crystal & symmetry & system & theory & result \\
\hline
trigonal Ni$_3$In$_2$ & P$\bar{3}$m1 & - & DFT-PBEsol & bulk modulus 129 GPa \\
tetragonal Hf$_6$ZrTiN$_2$ & P4/mmm & - & r2SCAN+D3(BJ) & formation energy -0.8 eV per atom \\
orthorhombic Nb$_5$Ir$_7$ & Pmm2 & biaxial ε$_∥$ = +1.2%, (001) plane & DFT-r2SCAN & volume 16 Å³ per atom \\
tetragonal NaMnAsO$_4$ & I$\bar{4}$ & uud state & DD-RSH-CAM & magnetic moment 0.2 μB per atom \\